Computed values

1. β-Si3N4(0001) terminated with 6.0 NH2 and 6.0 NH groups per nm², reaction N-SiH2(NHtBu)* + H → N-SiH(NHtBu)* + H2 (hydrogen abstraction by a radical; following N-H* + SiH2(NHtBu)2 → N-SiH2(NHtBu)* + tBuNH2; the grafted Si is bonded to one NH of the surface), 1.50 nm² cell: transition-state theory on HSE06-D3(BJ)//r²SCAN+rVV10 (remark: not checked against measurements) log10 of the gas-surface reaction rate per available site (s⁻¹) at a reactant partial pressure of 1 Torr and 100 °C 5.6, log10 of the gas-surface reaction rate per available site (s⁻¹) at a reactant partial pressure of 1 Torr and 200 °C 5.6, log10 of the gas-surface reaction rate per available site (s⁻¹) at a reactant partial pressure of 1 Torr and 300 °C 5.6, log10 of the gas-surface reaction rate per available site (s⁻¹) at a reactant partial pressure of 1 Torr and 400 °C 5.6